Compound & Symmetry & Method & Result \\
\hline
Rh3S8 & P21/c & r²SCAN & NN S–S separation 2.08 angstrom; distance between the nearest rhodium and sulfur atoms 2.36 angstrom \\
C8H14ClN3O4S & P2_1, No. 4 & r²SCAN+rVV10 & distance between the nearest hydrogen and oxygen atoms 0.97 angstrom; distance between the nearest hydrogen and nitrogen atoms 1.02 angstrom; distance between the nearest carbon and hydrogen atoms 1.08 angstrom; distance between the nearest carbon and oxygen atoms 1.23 angstrom; distance between the nearest carbon and nitrogen atoms 1.31 angstrom; distance between the nearest carbon and sulfur atoms 1.81 angstrom \\
Au7Sn3 & C2/m & r²SCAN & NN Au–Au separation 2.78 angstrom; distance between the nearest gold and tin atoms 2.78 angstrom \\
Ba3Cu2Zn & P4/mmm & r²SCAN & distance between the nearest barium and copper atoms 3.41 angstrom; distance between the nearest barium and zinc atoms 3.50 angstrom \\
Ti2ZnGa & P4/mmm, No. 123 & r²SCAN & NN Ti–Ti separation 2.78 angstrom; distance between the nearest zinc and gallium atoms 2.78 angstrom \\
Fe2Zn & Cmcm, No. 63 & r²SCAN & NN Fe–Fe separation 2.45 angstrom; distance between the nearest iron and zinc atoms 2.51 angstrom \\
LaSnBi & Cmcm & r²SCAN+rVV10 & NN Sn–Sn separation 2.92 angstrom; NN Bi–Bi separation 3.22 angstrom; distance between the nearest lanthanum and tin atoms 3.36 angstrom \\
ordered CaRh2Sb1.5As0.5 & P-4m2, No. 115 & r²SCAN & distance between the nearest rhodium and arsenic atoms 2.55 angstrom; distance between the nearest rhodium and antimony atoms 2.55 angstrom; distance between the nearest calcium and rhodium atoms 3.37 angstrom \\
PdIr3Se8 & C2/m, No. 12 & r²SCAN+rVV10 & distance between the nearest iridium and selenium atoms 2.47 angstrom; distance between the nearest palladium and selenium atoms 2.52 angstrom \\
InTi3Se6 & P-3m1, No. 164 & r²SCAN+rVV10 & distance between the nearest titanium and selenium atoms 2.54 angstrom; distance between the nearest indium and selenium atoms 3.38 angstrom \\
Y4SnN3 & P6_3/mmc, No. 194 & r²SCAN & distance between the nearest yttrium and nitrogen atoms 2.36 angstrom; distance between the nearest yttrium and tin atoms 3.24 angstrom \\
Sr2Pt4Ge3Bi & P-4m2, No. 115 & r²SCAN & distance between the nearest platinum and germanium atoms 2.46 angstrom; distance between the nearest platinum and bismuth atoms 2.72 angstrom; distance between the nearest strontium and platinum atoms 3.35 angstrom \\
MgZr2Ni2 & P4/mbm, No. 127 & r²SCAN & NN Ni–Ni separation 2.59 angstrom; distance between the nearest zirconium and nickel atoms 2.68 angstrom; distance between the nearest magnesium and nickel atoms 2.88 angstrom \\
KPbPSe4 & P2_1/m, No. 11 & r²SCAN+rVV10 & distance between the nearest phosphorus and selenium atoms 2.20 angstrom; distance between the nearest lead and selenium atoms 3.04 angstrom; distance between the nearest potassium and selenium atoms 3.36 angstrom \\
GdCuPb & P6_3/mmc, No. 194 & r²SCAN & distance between the nearest copper and lead atoms 2.65 angstrom; distance between the nearest gadolinium and copper atoms 3.26 angstrom \\
NbNi6Cu5 & P2/m, No. 10 & r²SCAN & distance between the nearest nickel and copper atoms 2.45 angstrom; NN Cu–Cu separation 2.46 angstrom; distance between the nearest niobium and nickel atoms 2.50 angstrom \\